Simulation summary

interstitial O near the interface of amorphous HfO2 on amorphous InGaZn4O7, 0.1 Å into the amorphous HfO2 from interface 2, bonded to 1 O at charge +2, bonded to 2 Hf + 1 In at charge -2; HSE06 hybrid DFT (remark: one site in one model; this method missed its lab check); transition level above valence band of amorphous InGaZn4O7 (+1/0) 1.72 eV; transition level below conduction band of amorphous InGaZn4O7 (+1/0) 0.75 eV; transition level above valence band of amorphous HfO2 (+1/0) 1.73 eV; transition level below conduction band of amorphous HfO2 (+1/0) 3.82 eV
C on O's site near the interface of amorphous Al2O3 on amorphous InGaZn4O7, 0.3 Å into the amorphous Al2O3 from interface 1; r2SCAN meta-GGA (remark: one site in one model; includes a wider rearrangement of the stack; its depth differs with its charge; the same calculation in HSE06 missed its lab check); transition level above valence band of amorphous InGaZn4O7 (+6/+4) 0.94 eV